DFT results

[MoO3(C9H6NO)(OH)]²⁻ in aqueous solution, distorted octahedral, singlet, ligand bound by 1 phenolic O and 1 ring N; ligand, in any protonation state: 8-hydroxyquinolinate by B3LYP-D4/C-PCM with no outer waters -> bond length from Mo to the ligand's phenolic O 2.208 Å, Mo–N(ring) distance 2.409 Å, shortest bond length from Mo to oxo 1.754 Å, longest bond length from Mo to oxo 1.769 Å, Mo–OOH distance 2.107 Å